Relaxed structures from a DFT study of Sc on Al's site in LaAlO3 (R-3c)

They can include metastable forms and reference structures, such as a clean host or a free molecule. Learned potentials proposed many of the starting structures, and made any amorphous part.

A periodic cell (Al31La32O96Sc, charge +1, net moment 1 μB), relaxed in HSE06:
160
Lattice="0 0 -13.1112 0 -12.3987 4.3704 -10.7376 6.1994 4.3704" pbc="T T T"
O -1.454 -0.599 -12.01
O -1.252 -2.176 -9.859
O -0.197 -4.642 -9.835
O -2.881 -0.007 -9.82
La -0.006 -0.002 -9.829
Al -5.34 -3.076 -8.763
O -2.507 -6.188 -7.67
O -6.729 -3.61 -7.67
La -8.059 -1.495 -7.655
O -5.138 -1.503 -7.685
La -2.658 -1.537 -7.669
O -1.426 0.618 -7.665
O -7.883 3.103 -7.659
La -2.684 -10.845 -7.645
O -1.422 -8.662 -7.647
O -4.103 -8.366 -7.643
La 0 -6.19 -7.646
O -4.1 -4.019 -7.638
O -1.425 -3.705 -7.647
O -6.788 0.641 -7.649
O -9.476 0.927 -7.64
O -4.105 0.969 -7.625
La -5.376 3.085 -7.634
O -9.518 5.248 -7.597
Al -2.67 -4.652 -6.558
Al -10.736 0.008 -6.551
Al -5.358 0.021 -6.565
Al -0.002 -9.293 -6.546
Sc -8.046 -4.637 -6.535
Al -8.06 4.642 -6.548
O -1.266 -10.236 -5.481
O -3.948 -9.908 -5.453
La -2.658 -7.768 -5.464
O -5.58 -7.737 -5.489
O -1.227 -5.271 -5.483
La -5.3 -2.994 -5.503
O -6.622 -0.926 -5.487
O -1.249 -0.933 -5.468
O -3.936 -0.634 -5.474
La -8.054 1.559 -5.452
O -0.19 -7.765 -5.428
O -9.331 -5.699 -5.398
O -3.886 -5.616 -5.443
O -2.845 -3.109 -5.444
O -8.325 -3.003 -5.398
O -9.32 -0.569 -5.432
O -5.549 1.542 -5.445
O -9.298 3.703 -5.449
O -6.475 -5.146 -5.247
Al -2.685 -10.841 -4.371
Al -5.324 -6.279 -4.368
Al -2.679 -1.541 -4.372
Al -10.734 3.097 -4.373
Al -5.367 3.097 -4.368
Al -8.065 -1.519 -4.347
O -2.484 -9.281 -3.292
O -4.122 -7.13 -3.259
O -6.796 -6.824 -3.26
O -1.435 -6.794 -3.269
O -10.558 -4.635 -3.285
O -5.191 -4.637 -3.278
La -2.605 -4.648 -3.306
O -6.794 -2.484 -3.28
O -1.428 -2.46 -3.273
O -4.125 -2.148 -3.279
O -7.842 0.013 -3.277
La -5.364 0.027 -3.277
O -2.508 0.011 -3.295
La -0.037 -0.025 -3.29
O -9.486 2.162 -3.275
O -4.126 2.178 -3.263
O -6.798 2.498 -3.262
La -8.056 4.645 -3.273
O -10.554 4.656 -3.282
La -8.086 -4.654 -3.217
O -9.484 -2.126 -3.216
Al 0.001 -12.392 -2.184
Al -2.682 -7.75 -2.181
Al -0.005 -3.106 -2.183
Al -5.397 -3.039 -2.173
Al -8.049 1.55 -2.182
O -3.969 -3.8 -1.199
La -2.686 -10.847 -1.1
O -0.215 -10.843 -1.119
O -3.936 -8.704 -1.107
O -6.625 -8.385 -1.091
O -1.246 -8.359 -1.099
O -8.232 -6.205 -1.08
La -5.382 -6.23 -1.051
O -2.878 -6.233 -1.067
O -1.271 -4.071 -1.131
O -6.63 -4.035 -1.107
O -9.316 -3.734 -1.083
O -5.542 -1.557 -1.069
O -0.218 -1.599 -1.053
La -8.066 -1.547 -1.081
La -2.688 -1.546 -1.097
O -9.293 0.598 -1.096
O -3.933 0.607 -1.099
O -6.612 0.937 -1.09
La -10.731 3.103 -1.106
O -8.259 3.09 -1.091
La -5.362 3.089 -1.094
Al -0.021 -9.296 -0.017
Al -2.684 -4.675 -0.019
Al -8.054 -4.65 0.004
Al -10.729 -0.004 -0.002
Al -5.366 0.003 0.006
Al -0.021 -0.026 0.022
Al -8.029 4.622 -0.005
O -2.531 -3.082 1.015
O -1.461 -9.897 1.087
O -5.171 -7.727 1.055
La -2.681 -7.749 1.085
O -6.797 -5.572 1.093
O -1.429 -5.566 1.093
O -9.472 -5.266 1.11
O -4.118 -5.248 1.093
La -10.736 -3.102 1.097
O -7.872 -3.096 1.086
La -5.375 -3.095 1.107
La -0.01 -3.112 1.1
O -9.488 -0.921 1.106
O -4.129 -0.932 1.101
O -6.812 -0.604 1.085
La -8.055 1.539 1.083
O -5.163 1.54 1.099
O -10.569 1.565 1.067
O -6.784 3.654 1.058
O -9.478 4.041 1.122
Al -2.686 -10.846 2.184
Al -5.366 -6.202 2.179
Al -8.048 -1.547 2.185
Al -2.694 -1.546 2.172
Al -5.37 3.092 2.177
O -6.611 -7.17 3.235
La -8.05 -4.648 3.242
O -6.589 -2.159 3.236
O -1.249 -11.484 3.262
O -2.854 -9.309 3.295
La -0.048 -9.278 3.291
O -1.261 -7.131 3.266
O -9.301 -6.805 3.301
O -3.94 -6.826 3.276
O -5.552 -4.665 3.29
La -2.673 -4.652 3.269
O -9.293 -2.489 3.274
O -3.917 -2.509 3.253
La -10.73 -0.006 3.279
O -8.225 -0.012 3.297
La -5.367 0.014 3.268
O -6.633 2.175 3.273
O -9.32 2.452 3.277
La -8.074 4.573 3.29
Al -2.677 -7.751 4.367
Al -8.053 1.545 4.373
La -5.289 -6.216 5.421
O -9.57 -4.055 5.404
O -7.745 -6.293 5.453
O -10.547 -1.544 5.465

A periodic cell (Al31La32O96Sc), relaxed in HSE06:
160
Lattice="0 0 -13.1112 0 -12.3987 4.3704 -10.7376 6.1994 4.3704" pbc="T T T"
La 0 -3.109 -12.012
O -1.454 -0.594 -12.013
Al 0 -6.191 -10.924
O -0.199 -4.634 -9.846
O -1.238 -2.149 -9.835
O -2.886 -0.004 -9.831
Al -5.347 -3.077 -8.761
Al -2.682 1.549 -8.742
La -5.321 -6.219 -7.658
O -2.507 -6.198 -7.654
O -1.436 -3.712 -7.655
O -6.763 -3.6 -7.708
La -8.057 -1.5 -7.658
O -5.143 -1.511 -7.678
La -2.673 -1.548 -7.658
O -1.433 0.599 -7.669
O -7.874 3.103 -7.655
La -2.685 -10.844 -7.645
O -1.428 -8.676 -7.65
O -4.11 -8.373 -7.648
La -0.005 -6.192 -7.642
O -4.118 -4.034 -7.633
O -6.797 0.629 -7.647
O -9.48 0.93 -7.65
O -4.11 0.961 -7.631
La -5.369 3.095 -7.645
O -9.52 5.241 -7.599
Al -2.674 -4.652 -6.553
Al -5.361 0.005 -6.559
Al -0.003 0.002 -6.561
Al -8.055 4.646 -6.551
O -1.252 -10.242 -5.474
O -3.933 -9.914 -5.458
O -5.553 -7.753 -5.472
La -2.676 -7.757 -5.454
O -1.223 -5.262 -5.481
La -5.326 -3.071 -5.453
O -2.854 -3.101 -5.459
La -0.003 -3.1 -5.467
O -6.615 -0.94 -5.477
O -1.25 -0.931 -5.461
O -3.935 -0.626 -5.463
O -5.553 1.544 -5.452
La -2.691 1.547 -5.47
La -8.048 1.558 -5.454
O -0.198 -7.761 -5.436
O -3.881 -5.603 -5.438
O -6.499 -5.245 -5.406
O -8.313 -3.014 -5.398
O -9.312 -0.566 -5.44
O -9.285 3.703 -5.442
Al -5.336 -6.206 -4.351
Al -2.682 -1.55 -4.371
Al -8.061 -1.521 -4.35
Al -10.735 3.1 -4.37
O -2.477 -9.296 -3.283
O -4.123 -7.16 -3.271
O -6.814 -6.812 -3.279
O -1.443 -6.796 -3.276
O -10.545 -4.637 -3.285
La -2.673 -4.647 -3.271
O -6.796 -2.493 -3.278
O -1.429 -2.474 -3.278
O -4.114 -2.17 -3.28
O -7.84 0.011 -3.277
La -5.362 0 -3.275
O -2.511 0.001 -3.283
La -0.038 -0.029 -3.288
O -9.495 2.15 -3.275
O -4.142 2.161 -3.26
O -6.813 2.505 -3.278
O -10.549 4.645 -3.272
O -5.144 -4.664 -3.234
La -8.051 -4.649 -3.24
O -9.491 -2.12 -3.229
Al -2.682 -7.749 -2.185
Al -10.736 -3.095 -2.18
Al -5.362 -3.102 -2.18
Al -0.004 -3.106 -2.183
Al -8.051 1.55 -2.185
Al -2.69 1.552 -2.188
O -0.221 -10.835 -1.137
O -3.921 -8.703 -1.095
O -6.609 -8.368 -1.105
O -1.241 -8.339 -1.1
La -10.735 -6.198 -1.091
O -8.23 -6.2 -1.088
La -5.368 -6.201 -1.092
O -2.888 -6.203 -1.088
O -1.255 -4.061 -1.11
O -6.621 -4.034 -1.093
O -9.301 -3.723 -1.094
O -3.932 -3.699 -1.072
La -8.049 -1.551 -1.091
La -2.692 -1.552 -1.084
O -0.222 -1.589 -1.063
O -5.553 -1.545 -1.099
O -9.289 0.595 -1.093
O -3.928 0.612 -1.087
O -6.607 0.95 -1.095
O -8.262 3.088 -1.094
La -5.36 3.092 -1.1
Al -5.367 -9.299 -0.001
Al -0.028 -9.293 -0.02
Al -8.051 -4.65 0
Al -2.683 -4.65 0.001
Al -10.735 -0.001 0.001
Al -5.367 -0.001 -0.001
Al -0.018 -0.024 0.02
Al -8.041 4.62 -0.021
O -1.484 -9.896 1.067
La -8.053 -7.748 1.091
O -5.167 -7.738 1.066
La -2.689 -7.742 1.083
O -6.801 -5.577 1.093
O -1.432 -5.586 1.087
O -9.481 -5.266 1.092
O -4.112 -5.257 1.103
La -10.734 -3.099 1.091
O -7.872 -3.1 1.088
La -5.367 -3.101 1.091
O -2.478 -3.096 1.089
O -4.127 -0.952 1.094
O -9.494 -0.931 1.104
O -6.817 -0.604 1.071
La -8.054 1.541 1.083
O -5.166 1.534 1.105
O -10.549 1.555 1.081
O -6.79 3.665 1.069
O -9.487 4.039 1.106
Al -5.366 -6.205 2.18
Al -2.682 -1.55 2.185
Al -8.047 -1.547 2.18
Al -5.365 3.091 2.182
O -6.611 -7.179 3.228
La -8.051 -4.65 3.24
O -6.582 -2.142 3.228
O -1.246 -11.464 3.263
O -2.858 -9.301 3.283
La -0.044 -9.28 3.287
O -1.255 -7.126 3.278
O -9.307 -6.807 3.278
O -3.936 -6.823 3.279
O -5.557 -4.663 3.284
La -2.68 -4.655 3.274
O -9.288 -2.487 3.279
O -3.911 -2.507 3.271
La -10.733 0.004 3.274
O -8.228 -0.004 3.285
La -5.364 0.008 3.27
O -6.622 2.169 3.279
O -9.306 2.471 3.277
La -8.045 4.599 3.287
Al -2.682 -7.749 4.37
Al -8.051 1.55 4.37
O -7.789 -6.285 5.397
O -9.603 -4.054 5.405
O -10.549 -1.547 5.472
Sc -8.051 -4.65 6.555
O -9.339 -5.699 7.707
